Crystal, Space group, System, Functional, Remark, Work function Φ [eV]
tetragonal Zn5Ni4Ir, No. 123, "(1 1 0) facet, film thickness 6.2 Å", DFT-PBEsol, -, 4.9
In3Ag3Mg, -, "slab model of the (0001) surface, thickness t ≈ 11 Å (ordered-cell indices), Zn substitution at the outermost In sites", DFT-r2SCAN, -, 4.2
monoclinic Ni2PtCo2, No. 12, "(0 0 1) facet, film thickness 12.1 Å", DFT-HSE06, "doubtful: the run may have ended in a false, metastable or unconverged electronic or spin state", 3.9
rhombohedral Zn2Pt3Ti2, No. 166, "(0001) facet, film thickness 6.6 Å", r²SCAN+SOC, -, 4.5
cubic VK2Br6, No. 225, "(1 1 1) facet, film thickness 11.7 Å", r²SCAN+D3(BJ)-ATM, "doubtful: the run may have ended in a false, metastable or unconverged electronic or spin state", 6.0
tetragonal PtTi, No. 123, "(1 1 0) facet, film thickness 13.8 Å", DFT-HSE06, -, 4.3
trigonal dititanium carbide, No. 164, "(11-20) facet, film thickness 9.1 Å", vdW-DF3-opt2, -, 3.6
tetragonal Zn8Hf, No. 139, "(1 0 0) facet, film thickness 8.3 Å", DFT-r2SCAN, -, 4.4
tetragonal Al3ZnNi4, No. 123, "(1 1 0) facet, film thickness 8.1 Å", DFT-PBEsol, -, 4.9
hexagonal ZnLaAsN, No. 186, "(11-20) facet, film thickness 8.0 Å", DFT-PBEsol, -, 4.1
cubic SnCuRhMg, No. 216, "(1 1 0) facet, film thickness 11.1 Å", r²SCAN+SOC, -, 4.2
monoclinic Sc4CN, No. 12, "(0 1 0) facet, film thickness 6.5 Å", DFT-r2SCAN, -, 3.1
cubic CoMn3Si, No. 198, "(0 0 1) facet, film thickness 9.0 Å", DFT-PBEsol, "doubtful: the cells may be in different spin or electronic states, so their differences needn't come from the stated change", 4.3
orthorhombic Ga4ZrSc, No. 44, "(0 1 0) facet, film thickness 6.6 Å", r²SCAN+SOC, -, 4.4
Au6AgIn2, P42/mnm, "(100) surface, 4.4 Å film", DFT-PBEsol, -, 4.5
orthorhombic VCsSe3, No. 20, "(1 1 0) facet, film thickness 12.9 Å", HISS, -, 4.2
tetragonal ZnSr4, No. 87, "(0 0 1) facet, film thickness 8.0 Å", DFT-r2SCAN, -, 2.6
tetragonal Al2InIr3, No. 123, "(1 1 0) facet, film thickness 10.5 Å", DFT-r2SCAN, -, 4.9
hexagonal In3CuRh2La3, No. 189, "(10-10) facet, film thickness 19.5 Å", DFT-PBEsol, -, 2.8
tetragonal Sn2AuPdLa, No. 129, "(1 0 0) facet, film thickness 4.6 Å", DFT-r2SCAN, -, 4.2
monoclinic TiZrSiGe, No. 6, "(0 1 0) facet, film thickness 16.6 Å", DFT-PBEsol, -, 3.8
tetragonal GaCu2LaGe, No. 129, "(1 0 0) facet, film thickness 4.2 Å", r²SCAN+SOC, -, 3.9
tetragonal GaFe4Ti3, No. 123, "(1 1 0) facet, film thickness 4.1 Å", SOGGA, doubtful, 4.3
trigonal Al2CuNi3Hf2, No. 156, "(11-20) facet, film thickness 6.1 Å", DFT-r2SCAN, -, 4.6
tetragonal ZnIr5Ta4, No. 123, "(1 0 1) facet, film thickness 11.4 Å", vdW-DF, -, 4.0
hexagonal Pt2Te, No. 194, "(10-10) facet, film thickness 13.5 Å", DFT-r2SCAN, -, 4.9
monoclinic RuNb2Te4, No. 12, "(1 1 0) facet, film thickness 3.5 Å", DFT-r2SCAN, -, 4.7
orthorhombic AuAsTe, No. 62, "(1 1 0) facet, film thickness 8.5 Å", DFT-HSE06, doubtful: this k-mesh is coarse for a metal, 5.2
NiScMg, -, "slab model of the (001) surface, thickness t ≈ 8 Å (ordered-cell indices), Zn substitution at the outermost Mg sites", DFT-HSE06, -, 3.5
orthorhombic Mn2MoB4, No. 71, "(1 0 0) facet, film thickness 6.0 Å", HISS, doubtful, 4.9
rhombohedral CuRh3, No. 166, "(11-20) facet, film thickness 4.0 Å", BEEF-vdW, -, 4.6
hexagonal AlTi2, No. 189, "(10-10) facet, film thickness 4.3 Å", DFT-r2SCAN, -, 3.5